Calculated properties

| compound | space group | system | method | result |
|---|---|---|---|---|
| BaP2O4H4 | Ccce | -1% uniaxial strain along [001] | r²SCAN+D3(BJ) | longest P bond length in the first coordination shell 1.512 Å |
| ordered MnP₀.₂₅As₀.₇₅ | Pm | uniaxially strained by +3.6% along [001] | DFT (PBEsol) | longest P bond length in the first coordination shell 2.514 Å; average strain perpendicular to the loading direction -1.093 % |
| C₇H₅P | Pc | uniaxially strained by -0.5% along [010] | HSE06+D3 | longest P bond length in the first coordination shell 1.720 Å |
| La₂CuP₂O | C2/m | -1.5% (001) biaxial strain | r2SCAN meta-GGA | longest P bond length in the first coordination shell 2.295 Å; out-of-plane strain normal to (001) 1.196 % |
| Y8P4TeSe3 | Imm2 | - | r2SCAN meta-GGA | longest P bond length in the first coordination shell 2.800 Å |
| Ba₂InP₂ | Cmc2₁ | - | r2SCAN meta-GGA | longest P bond length in the first coordination shell 2.658 Å |
| Ga₂AlP₃ | Cm | pressure: 1 GPa | r2SCAN meta-GGA | longest P bond length in the first coordination shell 2.367 Å; ΔV/V_0 -1.089 % |
| In₃Ga₄P₆As | Cm | -0.75% (100) biaxial strain | r2SCAN meta-GGA | longest P bond length in the first coordination shell 2.544 Å; out-of-plane strain normal to (100) 0.481 % |